MgSn4GeO6 (space group Pmm2, No. 25); r2SCAN+rVV10 (remark: doubtful: the cell and its end members may not have kept one structure); energy of mixing from MgSn5O6 and MgGe5O6 in the Pmm2 structure 8.119 meV/atom
MgSnGe4O6 (space group Pmm2, No. 25); rev-vdW-DF2 (remark: doubtful: it includes the strain energy of another functional's geometry); energy of mixing from MgSn5O6 and MgGe5O6 in the Pmm2 structure 1.355 meV/atom